| formula | system | functional | remark | log10 of the complex formation constant at 25 °C | standard Gibbs free energy of reaction at 25 °C [kJ/mol] |
|---|---|---|---|---|---|
| the aqueous equilibrium [Sn(H2O)5]²⁺ + NH2OH ⇌ [Sn(NH2OH)(H2O)4]²⁺ + H2O | ligand, in any protonation state: hydroxylamine | ωB97M-V/SMD//B3LYP-D4 with no outer waters | this method missed its lab check; the method's mean absolute error on like measurements is 9.3 log units | 4.4 | -25.4 |